When a Ga atom (bonded to 4 O; 4.00 Å from the defect) at interstitial H (charge +1; as a hydroxyl; nearest metals Ga at 2.4 Å, Ga at 2.5 Å, Ga at 3.0 Å, Ga at 3.1 Å and Ga at 3.2 Å) in Ga2O3 with an amorphous structure is calculated with HSE06 on r2SCAN geometries (remark: such values missed their lab check; a learned potential made the glass), the quadrupole coupling C_Q of ⁷¹Ga is 18.1 MHz.
We ran HSE06 on r2SCAN geometries on a Ga atom (bonded to 4 O; to 5 O without the defect; 3.68 Å from the defect) at an O vacancy (charge +2; the missing O was bonded to 1 In and 2 Ga; nearest metals Ga at 2.1 Å, Ga at 2.3 Å, In at 2.4 Å, Ga at 3.1 Å and Ga at 3.2 Å) in non-crystalline In-Ga oxide of metal composition In:Ga = 1:5 (remark: such values missed their lab check; a learned potential made the glass; includes a lasting rearrangement of the glass) and found that its quadrupole coupling C_Q of ⁷¹Ga is 20.1 MHz.